Calculated properties

According to HSE, ZnCo4O8 (C2/m) has a computed band gap of 2.4 eV.

At the HSE level, Tl₃BaMn₂F₉ (thallium barium manganese fluoride) (P3̄m1) shows a computed band gap of 3.9 eV.

At the HSE level, NpCl3 (P63/m) shows a computed band gap of 3.7 eV.

According to HSE, ordered Mg₀.₅Hg₀.₅Te (C2/c) has a computed band gap of 1.9 eV.

At the HSE level, Na₃Ba₂US₆ (sodium barium uranium sulfide) (C2/m) shows a computed band gap of 2.8 eV.

At the GW (G0W0 from r2SCAN) level, MnSnF6 (R-3) shows a computed band gap of 5.6 eV.

At the r²SCAN level, Rh₂Ga₁₃ intermetallic (P1̄) shows a computed band gap of 0.0 eV.

At the HSE level, CaMnCl4 (P2/m) shows a computed band gap of 5.1 eV.

According to HSE, ordered Mg₀.₅Zn₀.₅Te (R3m) has a computed band gap of 2.3 eV.

According to HSE, Ba₂GeAs₂ (P2₁/c) has a computed band gap of 0.9 eV.

At the HSE level, CaAg₅F₈ (calcium silver fluoride) (I4̄) shows a computed band gap of 1.7 eV.

At the HSE level, TlRu₂O₈ (thallium ruthenium oxide) (C2/m) shows a computed band gap of 0.0 eV.